Relaxed structures from a DFT study of Cd on Ga's site at the Ga core of the 30° Shockley partial in GaAs (F-43m)

They can include metastable forms and reference structures, such as a clean host or a free molecule. Learned potentials proposed many of the starting structures, and made any amorphous part.

The defect in the dipole's cell (As288CdGa287, net moment 1 μB), relaxed in r2SCAN:
576
Lattice="21.4436 -19.6645 0.9696 20.3312 19.6645 -0.8532 0 0 16.0337" pbc="T T T"
As 12.494 9.415 -0.37
Ga 28.723 10.222 -0.283
As 17.197 6.133 -0.189
As 24.152 6.119 -0.153
Ga 19.517 6.943 -0.155
Ga 26.459 6.933 -0.203
As 19.489 9.396 -0.169
As 26.427 9.385 -0.209
Ga 14.829 10.228 -0.241
Ga 21.806 10.207 -0.161
As 14.852 12.688 -0.219
Ga 24.116 13.477 -0.151
Ga 17.262 3.683 -0.121
Ga 24.22 3.666 -0.098
As 21.807 12.662 -0.126
Ga 17.182 13.497 -0.139
As 24.143 15.931 -0.076
Ga 22.025 0.397 0.043
As 17.248 15.954 -0.047
Ga 19.578 16.775 -0.022
As 12.969 -0.455 0.141
Ga 15.214 0.416 0.051
Ga 26.847 -2.865 0.227
As 31.488 -3.632 0.325
Ga 12.987 -2.916 0.288
Ga 10.73 -6.306 0.473
Ga 31.574 -6.075 0.462
As 10.758 -3.896 0.477
As 8.393 -7.008 0.598
Ga 6.103 -2.9 0.72
Cd 33.919 -2.806 0.838
As 6.143 -0.426 0.86
Ga 3.905 0.444 0.968
As 41.226 -0.424 1.103
Ga 38.933 0.407 1.171
As 4.222 2.886 1.205
Ga 6.583 3.69 1.267
As 34.202 -0.26 1.37
As 6.638 6.147 1.367
Ga 34.491 3.747 1.52
As 34.529 6.192 1.549
Ga 8.984 6.937 1.553
Ga 11.329 10.276 1.604
As 11.428 2.812 1.68
As 32.183 3.022 1.689
As 13.689 6.135 1.715
Ga 29.909 6.994 1.679
As 29.891 9.434 1.698
As 9.584 -0.621 1.765
Ga 13.743 3.679 1.794
As 27.623 6.13 1.793
Ga 16.018 6.949 1.799
As 16.002 9.405 1.776
As 22.963 9.388 1.839
Ga 18.326 10.217 1.832
Ga 25.272 10.2 1.804
As 25.265 12.651 1.834
As 18.433 2.857 1.907
As 25.384 2.851 1.91
Ga 20.747 3.67 1.917
Ga 27.683 3.672 1.852
As 20.681 6.123 1.857
Ga 22.994 6.934 1.851
As 18.341 12.674 1.867
Ga 20.661 13.489 1.889
As 23.217 -0.422 2.045
As 30.065 -0.409 1.954
Ga 25.521 0.397 2.006
As 20.715 15.946 1.975
Ga 23.029 16.775 1.956
As 16.276 -0.414 2.111
Ga 11.766 0.399 2.074
Ga 18.575 0.408 2.067
As 18.729 -16.788 2.219
Ga 21.04 -15.958 2.181
As 21.036 -3.686 2.188
Ga 16.407 -2.867 2.216
Ga 23.348 -2.873 2.188
As 21.107 -13.502 2.256
Ga 16.5 -12.666 2.32
Ga 23.426 -12.685 2.263
As 16.502 -10.216 2.341
As 23.446 -10.229 2.29
Ga 18.811 -9.404 2.294
Ga 25.77 -9.416 2.33
As 18.786 -6.952 2.275
As 25.759 -6.96 2.302
Ga 21.099 -6.139 2.256
As 14.115 -3.704 2.307
As 28.016 -3.68 2.287
Ga 30.338 -2.841 2.285
Ga 14.155 -6.158 2.354
Ga 28.085 -6.137 2.367
Ga 9.558 -3.009 2.408
Ga 32.18 0.684 2.4
As 30.451 -10.253 2.476
Ga 11.876 -9.442 2.472
As 11.861 -6.999 2.498
As 32.792 -6.911 2.508
Ga 7.235 -6.201 2.616
As 7.254 -3.757 2.67
Ga 7.496 0.417 2.747
Ga 35.143 -6.127 2.753
As 35.261 -3.689 2.92
Ga 37.569 -2.896 2.968
As 2.837 -0.424 2.977
Ga 0.553 0.422 3.039
As 37.798 -0.431 3.167
Ga 35.53 0.427 3.291
As 7.797 2.83 3.259
As 35.631 2.902 3.496
Ga 10.171 3.591 3.606
As 10.165 6.076 3.59
Ga 33.38 6.991 3.572
As 12.494 9.413 3.637
Ga 31.081 3.855 3.709
As 31.05 6.27 3.692
Ga 12.493 6.939 3.692
Ga 28.737 10.222 3.722
As 14.927 2.856 3.841
As 28.843 2.856 3.846
As 17.191 6.126 3.819
Ga 26.467 6.944 3.802
As 19.492 9.394 3.837
As 26.434 9.396 3.798
Ga 14.83 10.217 3.772
Ga 21.809 10.209 3.847
As 14.853 12.677 3.8
As 21.918 2.852 3.931
Ga 17.254 3.672 3.89
Ga 24.222 3.667 3.907
As 24.161 6.121 3.852
Ga 19.513 6.939 3.853
As 21.82 12.667 3.88
Ga 17.182 13.489 3.876
Ga 24.133 13.487 3.855
As 24.187 15.946 3.928
Ga 22.061 0.401 4.04
Ga 28.92 0.371 3.972
As 17.272 15.946 3.994
Ga 19.587 16.775 4.005
As 19.765 -0.418 4.061
As 26.628 -0.424 4.054
Ga 15.056 0.412 4.085
As 22.187 -16.781 4.178
Ga 24.515 -15.95 4.186
Ga 17.592 -15.945 4.245
As 17.574 -3.689 4.217
As 24.514 -3.693 4.22
Ga 19.875 -2.87 4.183
As 12.732 -0.434 4.197
As 17.647 -13.49 4.309
As 24.586 -13.496 4.27
Ga 19.956 -12.676 4.269
Ga 26.918 -12.681 4.33
As 19.967 -10.221 4.296
As 26.951 -10.221 4.347
Ga 22.283 -9.408 4.291
As 15.326 -6.962 4.344
As 22.262 -6.955 4.27
Ga 17.63 -6.141 4.281
Ga 24.582 -6.146 4.292
Ga 12.94 -2.883 4.299
Ga 26.829 -2.87 4.253
As 13.049 -10.238 4.445
Ga 15.349 -9.411 4.357
As 29.3 -6.928 4.397
As 31.671 -3.574 4.368
Ga 29.286 -9.4 4.451
Ga 10.671 -6.142 4.489
Ga 31.634 -6.054 4.48
As 10.638 -3.662 4.5
As 8.385 -6.994 4.605
Ga 6.173 -2.901 4.722
As 6.419 -0.437 4.818
Ga 34.068 -2.849 4.862
Ga 4.093 0.419 4.939
Ga 32.251 0.657 4.882
As 41.165 -0.423 5.137
Ga 38.877 0.418 5.213
As 4.251 2.875 5.204
As 34.381 -0.423 5.294
Ga 6.598 3.681 5.26
As 6.649 6.142 5.363
Ga 34.51 3.771 5.512
As 34.535 6.208 5.562
Ga 8.988 6.936 5.553
Ga 11.331 10.263 5.615
As 11.386 2.788 5.711
As 32.23 2.983 5.657
As 13.677 6.116 5.727
Ga 29.901 7.007 5.722
As 29.889 9.444 5.721
Ga 13.723 3.653 5.811
Ga 27.673 3.678 5.832
As 27.618 6.135 5.802
Ga 16.011 6.932 5.808
As 16.002 9.39 5.784
As 22.963 9.384 5.846
Ga 18.328 10.206 5.839
Ga 25.272 10.194 5.813
As 25.261 12.645 5.847
As 30.238 -0.354 5.95
As 18.439 2.855 5.91
As 25.375 2.853 5.92
Ga 20.751 3.669 5.923
As 20.684 6.122 5.863
Ga 22.996 6.932 5.855
As 18.349 12.663 5.873
Ga 20.669 13.484 5.893
Ga 18.593 0.406 6.037
Ga 25.484 0.399 6.044
As 20.738 15.941 5.982
Ga 23.048 16.781 5.954
As 16.301 -0.42 6.057
As 23.191 -0.423 6.072
As 18.724 -16.782 6.234
Ga 21.038 -15.952 6.194
As 21.031 -3.686 6.205
Ga 16.407 -2.872 6.208
Ga 23.342 -2.874 6.204
As 21.105 -13.497 6.267
Ga 16.506 -12.661 6.329
Ga 23.425 -12.674 6.273
As 23.451 -10.219 6.298
Ga 18.812 -9.402 6.306
Ga 25.779 -9.404 6.34
As 18.785 -6.95 6.29
As 25.775 -6.946 6.309
Ga 14.159 -6.161 6.349
Ga 21.097 -6.139 6.269
As 14.116 -3.709 6.285
As 28.075 -3.658 6.277
Ga 30.41 -2.791 6.294
Ga 11.625 0.387 6.271
As 16.504 -10.212 6.355
Ga 11.875 -9.444 6.449
As 11.864 -7.003 6.44
Ga 28.106 -6.119 6.374
As 30.452 -10.253 6.482
As 32.791 -6.926 6.53
Ga 7.23 -6.215 6.635
Ga 9.526 -3.008 6.625
As 7.229 -3.774 6.714
Ga 35.134 -6.145 6.764
As 35.184 -3.684 6.896
As 2.878 -0.416 6.918
Ga 7.352 0.438 6.947
Ga 37.534 -2.877 6.96
Ga 0.589 0.423 6.999
As 37.708 -0.414 7.211
As 9.517 -0.614 7.255
As 7.759 2.856 7.287
Ga 35.406 0.442 7.354
As 35.602 2.902 7.5
Ga 10.149 3.608 7.628
As 10.156 6.086 7.601
Ga 33.369 6.999 7.583
As 12.495 9.41 7.647
Ga 31.085 3.729 7.691
As 31.068 6.182 7.69
Ga 12.49 6.937 7.702
Ga 28.722 10.223 7.737
As 14.948 2.853 7.848
As 28.814 2.88 7.844
As 17.2 6.126 7.825
Ga 26.458 6.933 7.814
As 19.494 9.391 7.846
As 26.427 9.385 7.809
Ga 14.832 10.213 7.773
As 14.86 12.674 7.798
Ga 29 0.433 7.916
As 21.912 2.851 7.942
Ga 17.263 3.677 7.894
Ga 24.218 3.668 7.918
As 24.152 6.12 7.864
Ga 19.519 6.938 7.86
Ga 21.81 10.204 7.855
As 21.813 12.658 7.89
Ga 17.191 13.487 7.877
Ga 24.121 13.475 7.865
As 24.152 15.93 7.941
As 26.697 -0.412 8.032
As 17.263 15.944 7.972
Ga 19.592 16.777 7.997
As 19.721 -0.415 8.079
Ga 15.214 0.415 8.067
Ga 22.023 0.399 8.058
As 22.198 -16.781 8.18
Ga 24.525 -15.952 8.185
As 17.553 -3.685 8.227
As 24.538 -3.684 8.22
Ga 19.856 -2.867 8.191
Ga 26.862 -2.861 8.245
As 12.969 -0.456 8.158
Ga 17.58 -15.958 8.257
As 17.64 -13.5 8.32
As 24.59 -13.498 8.27
Ga 19.951 -12.681 8.28
Ga 26.924 -12.691 8.332
As 19.969 -10.225 8.304
Ga 22.285 -9.408 8.3
As 22.27 -6.953 8.277
Ga 17.616 -6.138 8.291
Ga 24.591 -6.139 8.297
Ga 12.987 -2.917 8.305
As 26.953 -10.228 8.354
Ga 15.336 -9.41 8.367
As 15.309 -6.958 8.355
As 29.295 -6.934 8.409
As 31.641 -3.584 8.397
As 13.027 -10.217 8.456
Ga 29.286 -9.407 8.46
Ga 10.729 -6.306 8.49
Ga 31.627 -6.066 8.499
As 10.758 -3.896 8.494
As 8.393 -7.008 8.615
Ga 6.11 -2.9 8.737
Ga 33.999 -2.812 8.874
As 6.144 -0.426 8.877
Ga 3.907 0.445 8.986
As 41.226 -0.423 9.12
Ga 38.933 0.41 9.188
As 4.223 2.887 9.223
As 34.167 -0.372 9.32
Ga 6.584 3.69 9.283
As 6.638 6.146 9.384
Ga 34.488 3.742 9.538
As 34.526 6.186 9.566
Ga 8.983 6.934 9.569
Ga 11.33 10.256 9.626
As 11.427 2.81 9.697
As 32.19 2.987 9.705
As 13.69 6.131 9.732
Ga 29.907 6.993 9.699
As 29.89 9.433 9.718
As 9.584 -0.622 9.782
Ga 13.743 3.676 9.81
As 27.621 6.131 9.81
Ga 16.021 6.937 9.812
As 16.009 9.389 9.784
Ga 18.33 10.21 9.846
Ga 25.272 10.199 9.822
As 18.433 2.856 9.925
As 25.381 2.853 9.926
Ga 20.746 3.67 9.935
Ga 27.68 3.674 9.869
As 20.681 6.122 9.875
Ga 22.994 6.934 9.869
As 22.963 9.387 9.857
As 18.348 12.666 9.881
As 25.266 12.651 9.852
Ga 20.666 13.485 9.903
As 30.041 -0.414 9.973
Ga 25.515 0.399 10.022
As 20.729 15.941 9.987
Ga 23.039 16.774 9.971
As 16.276 -0.414 10.129
As 23.213 -0.421 10.06
Ga 11.767 0.398 10.091
Ga 18.575 0.408 10.084
As 18.732 -16.79 10.237
Ga 21.043 -15.957 10.199
As 21.032 -3.687 10.2
Ga 16.405 -2.867 10.233
Ga 23.342 -2.873 10.197
As 21.107 -13.502 10.273
Ga 16.497 -12.671 10.338
Ga 23.427 -12.684 10.28
As 23.448 -10.228 10.306
Ga 18.809 -9.407 10.31
Ga 25.774 -9.414 10.346
As 18.785 -6.954 10.291
As 25.764 -6.958 10.317
Ga 21.096 -6.14 10.271
As 14.114 -3.703 10.325
As 28.047 -3.68 10.292
Ga 30.375 -2.83 10.332
As 16.5 -10.221 10.358
Ga 14.154 -6.158 10.372
Ga 28.092 -6.136 10.387
Ga 9.559 -3.009 10.426
Ga 32.169 0.644 10.41
As 30.45 -10.256 10.494
Ga 11.874 -9.44 10.492
As 11.86 -6.997 10.517
As 32.794 -6.934 10.541
Ga 7.235 -6.201 10.634
As 7.256 -3.756 10.688
Ga 35.139 -6.154 10.76
As 35.194 -3.696 10.839
Ga 7.496 0.416 10.764
Ga 37.55 -2.896 10.953
As 2.836 -0.425 10.993
Ga 0.55 0.42 11.058
As 37.789 -0.44 11.176
Ga 35.502 0.354 11.297
As 7.797 2.829 11.276
As 35.616 2.849 11.494
Ga 10.17 3.589 11.623
As 10.164 6.072 11.606
Ga 33.376 6.987 11.587
Ga 31.084 3.835 11.719
As 31.05 6.253 11.706
Ga 12.492 6.932 11.71
As 12.495 9.404 11.657
Ga 28.735 10.224 11.74
As 17.19 6.126 11.838
Ga 26.465 6.944 11.82
As 26.433 9.396 11.816
Ga 14.834 10.2 11.772
As 14.862 12.65 11.79
As 14.926 2.856 11.859
As 21.917 2.852 11.949
As 28.838 2.854 11.861
Ga 17.253 3.672 11.909
Ga 24.22 3.667 11.925
As 24.159 6.122 11.871
Ga 19.512 6.939 11.872
As 19.491 9.394 11.856
Ga 21.809 10.209 11.865
As 21.82 12.666 11.899
Ga 17.184 13.484 11.886
Ga 24.133 13.486 11.873
As 24.187 15.946 11.947
Ga 28.908 0.371 11.997
As 17.264 15.941 11.977
Ga 19.58 16.77 12.001
As 19.764 -0.418 12.078
As 26.619 -0.427 12.067
Ga 15.056 0.412 12.102
Ga 22.06 0.401 12.057
As 22.186 -16.783 12.195
Ga 24.514 -15.952 12.203
As 17.573 -3.69 12.233
As 24.505 -3.697 12.222
Ga 19.874 -2.87 12.198
Ga 26.817 -2.875 12.247
As 12.732 -0.434 12.215
Ga 17.576 -15.969 12.259
As 17.638 -13.508 12.324
As 24.584 -13.498 12.287
Ga 19.947 -12.686 12.286
Ga 26.916 -12.684 12.347
As 19.961 -10.229 12.311
Ga 22.277 -9.414 12.306
As 22.257 -6.96 12.284
Ga 24.577 -6.15 12.304
Ga 17.628 -6.142 12.297
Ga 12.94 -2.883 12.318
As 26.949 -10.224 12.364
Ga 15.347 -9.414 12.373
As 15.325 -6.964 12.36
As 29.295 -6.935 12.416
As 31.653 -3.585 12.408
As 13.048 -10.242 12.462
Ga 29.284 -9.406 12.471
Ga 10.67 -6.141 12.508
Ga 31.63 -6.067 12.508
As 10.638 -3.662 12.519
As 8.384 -6.993 12.623
Ga 6.173 -2.901 12.74
As 6.419 -0.437 12.834
Ga 34.057 -2.873 12.857
Ga 32.25 0.624 12.897
Ga 4.092 0.417 12.956
As 41.155 -0.427 13.149
Ga 38.863 0.407 13.236
As 4.249 2.873 13.221
As 34.376 -0.45 13.329
Ga 6.597 3.678 13.276
As 6.646 6.138 13.38
Ga 34.505 3.748 13.51
As 34.532 6.191 13.572
Ga 8.986 6.932 13.57
Ga 11.326 10.263 13.631
As 11.385 2.788 13.729
As 32.226 2.958 13.67
As 13.677 6.117 13.746
Ga 29.902 7.004 13.732
As 29.889 9.441 13.735
Ga 13.723 3.654 13.829
Ga 27.672 3.677 13.848
As 27.617 6.134 13.818
Ga 16.01 6.939 13.826
As 15.997 9.396 13.801
Ga 25.27 10.195 13.831
As 18.438 2.857 13.93
As 25.375 2.851 13.936
Ga 20.75 3.67 13.942
As 20.682 6.123 13.882
Ga 22.995 6.933 13.874
As 22.961 9.386 13.865
Ga 18.324 10.21 13.856
As 25.259 12.645 13.866
As 18.343 12.667 13.891
Ga 20.663 13.487 13.909
As 30.225 -0.375 13.961
As 20.724 15.943 13.991
Ga 23.037 16.78 13.968
As 16.301 -0.42 14.075
As 23.191 -0.425 14.089
Ga 18.593 0.408 14.056
Ga 25.484 0.396 14.063
As 18.717 -16.791 14.249
Ga 21.031 -15.958 14.21
As 21.032 -3.689 14.218
Ga 16.409 -2.872 14.226
Ga 23.342 -2.876 14.215
As 21.1 -13.502 14.283
Ga 16.502 -12.669 14.343
Ga 23.418 -12.68 14.289
As 23.443 -10.226 14.313
Ga 18.81 -9.406 14.322
As 18.783 -6.953 14.305
As 25.76 -6.957 14.323
Ga 21.095 -6.141 14.284
As 14.118 -3.709 14.302
As 28.017 -3.674 14.272
Ga 30.332 -2.822 14.308
Ga 11.625 0.388 14.288
As 16.502 -10.218 14.37
Ga 25.769 -9.414 14.355
Ga 14.16 -6.162 14.365
Ga 28.086 -6.133 14.388
As 30.449 -10.26 14.501
Ga 11.875 -9.446 14.464
As 11.864 -7.004 14.457
As 32.792 -6.932 14.55
Ga 9.524 -3.007 14.643
Ga 7.228 -6.214 14.652
Ga 35.15 -6.163 14.743
As 7.228 -3.774 14.733
As 35.218 -3.744 14.814
Ga 37.52 -2.903 14.946
As 2.874 -0.417 14.933
Ga 0.583 0.418 15.012
Ga 7.352 0.437 14.964
As 37.699 -0.43 15.231
As 9.517 -0.614 15.272
As 7.759 2.856 15.304
Ga 35.407 0.45 15.396
As 35.606 2.916 15.509
Ga 10.149 3.609 15.645
As 10.155 6.087 15.618
Ga 33.372 6.992 15.595
Ga 31.082 3.73 15.699
As 31.069 6.183 15.7
Ga 12.489 6.943 15.719
Ga 29.007 0.43 15.935
As 14.948 2.855 15.866
As 28.814 2.877 15.859
As 26.701 -0.415 16.048
As 21.914 2.849 15.96
As 19.722 -0.416 16.096
As 22.192 -16.786 16.194
Ga 24.519 -15.958 16.201
As 17.557 -3.685 16.244
As 24.527 -3.687 16.237
Ga 19.862 -2.868 16.209
Ga 17.581 -15.952 16.272
As 17.641 -13.495 16.336
As 24.583 -13.505 16.286
Ga 19.951 -12.68 16.297
Ga 26.916 -12.703 16.349
As 19.968 -10.224 16.321
Ga 22.283 -9.409 16.317
As 22.266 -6.955 16.294
Ga 17.617 -6.139 16.308
Ga 24.587 -6.142 16.314
As 26.938 -10.244 16.37
Ga 15.337 -9.412 16.382
As 15.311 -6.959 16.371
As 29.263 -6.967 16.421
As 13.028 -10.221 16.47
Ga 29.267 -9.428 16.477
